Simulation summary

InMnVCl6 [P312] by r2SCAN -> E_f -1.47 eV/atom
monoclinic indium(III) chloride [No. 12] by LDA (remark: doubtful: it includes the strain energy of another functional's geometry) -> E_f -1.30 eV/atom [measured: formation enthalpy -537 kJ/mol (298 K)]
orthorhombic TaCu3S2Te2 [No. 35] by MS-PBEl (remark: doubtful: it includes the strain energy of another functional's geometry) -> E_f -0.40 eV/atom
rhombohedral Sn3HfS5Se3 [No. 160] by optB88-vdW (remark: doubtful: it includes the strain energy of another functional's geometry) -> E_f -0.70 eV/atom
TiNb2C2 [R-3m] by r2SCAN -> E_f -0.82 eV/atom
TaPd2P2 [P-3m1] by MS-B86bl -> E_f -0.43 eV/atom
monoclinic ZrCaK2S4 [No. 10] by LDA -> E_f -1.85 eV/atom
rhombohedral W5Ta2 [No. 166] by OFR2 -> E_f -0.10 eV/atom
tetragonal Ga5IrTi [No. 123] by PBEsol -> E_f -0.40 eV/atom
NaSr2LiCl6 [R3] by r2SCAN -> E_f -2.50 eV/atom
cubic cadmium oxide [No. 221] by HSE06 (remark: doubtful: it includes the strain energy of another functional's geometry) -> E_f -0.60 eV/atom [measured: CdO (monteponite, Fm-3m): formation enthalpy -61.7 kcal/mol (298 K)]
rhombohedral As2SSe2 [No. 166] by rVV10 -> E_f -0.15 eV/atom
rhombohedral AlV [No. 166] by RPA@r2SCAN -> E_f -0.08 eV/atom
Ca4Au4AsP3 [Fmm2] by r2SCAN+SOC -> E_f -1.00 eV/atom
hexagonal Ga2Pt3Sr [No. 191] by r2SCAN -> E_f -0.95 eV/atom
orthorhombic ZnMgGeO4 [No. 74] by WC -> E_f -2.09 eV/atom